Gd$_{2}$MnTiO$_{6}$ [P2$_{1}$/c, #14]
functional: DFT-PBE
average volume per atom: 12.1 Å3/atom